First-principles data

Q: What does r2SCAN+rVV10 give for a free-standing HfO₂ slab (parent phase: monoclinic P21/c, orientation: (011), cation layers: 8) (37 Å² surface cell, 2 × (one O swapped for 2 F) on each of the top and bottom faces) (remark: not checked against measurements)?
A: The surface stress along the 5.09 Å cell edge (tensile positive) is -1.12 N/m, the in-plane surface stress normal to the 5.09 Å lattice vector (positive = tensile) is 0.39 N/m and the shear surface stress abs(f12) (axis 1 along the 5.09 Å lattice vector) is 0.84 N/m.